Simulation summary

ZnHg$_{2}$SSe$_{2}$ (Cm) was studied in r2SCAN+D4, where its volume equals 25.5 Å³ per atom.
L12 Pd$_{3}$Pt ((001) plane strained biaxially by -1%) was studied in LDA, where its volume equals 14.2 Å³ per atom.
PbVZr (I4/mmm) was studied in r2SCAN, where its volume equals 20.4 Å³ per atom.
Within r2SCAN+rVV10, NbNi2 (Cmcm) is found to have a volume of 12.9 Å³ per atom.
Within r2SCAN, Ga$_{2}$Cu$_{2}$Se$_{3}$S (C2) is found to have a volume of 21.0 Å³ per atom.
Within MACE-MPA-0 (machine-learned potential), Mg$_{2}$CaAs$_{2}$O$_{8}$ (P$\bar{3}$) is found to have a volume of 15.3 Å³ per atom.
Within EAM (force field), PtTa$_{2}$ (I4/mcm) is found to have a volume of 17.8 Å³ per atom.
Within PET-MAD-S 1.6 (machine-learned potential), RhZrSb (F$\bar{4}$3m) is found to have a volume of 20.8 Å³ per atom.
Within PET-OMat-S (machine-learned potential), Pd$_{8}$CuCo (Cmmm) is found to have a volume of 14.6 Å³ per atom.
Within r2SCAN+D3(BJ), Zr2SSe2Te (Pm) (+1.6% uniaxial strain along [001]) is found to have a volume of 27.0 Å³ per atom.
GaLuRb$_{2}$Cl$_{6}$ (R$\bar{3}$) was studied in PET-OMAD-S (machine-learned potential), where its volume equals 29.5 Å³ per atom.
ZnBeMgSe$_{3}$ (P3m1) was studied in PBEsol, where its volume equals 21.7 Å³ per atom.
Within HSE06, Ti6CN5 (P-3m1) is found to have a volume of 9.4 Å³ per atom.
Within HISS, Mn2As3P5 (P1) is found to have a volume of 15.4 Å³ per atom.
Within PET-OMat-S (machine-learned potential), MgAl2Te4 (P-42m) is found to have a volume of 33.2 Å³ per atom.
Within PBEsol, RbCaAuS2 (Cmme) is found to have a volume of 28.8 Å³ per atom.